Calculated properties

We ran r²SCAN+U and HSE06 on CaMn(BO3)2 in R-3 and found that its ε∞ is 4.01, its phonon contribution to the static permittivity is 5.83, its refraction index is 2.00, its double refraction is 0.310, its reflectance in the transparent region below the gap is 0.112 and its electronic contribution to the polarizability is 12.0 Å³ per formula unit.
When CeEr3S6 in P21/m (at 600 K) is calculated with r2SCAN meta-GGA, the lattice thermal conductivity κL in the a direction is 1.3 W/m·K, the κL,b is 2.2 W/m·K and the lattice thermal conductivity κl in the c direction is 1.7 W/m·K.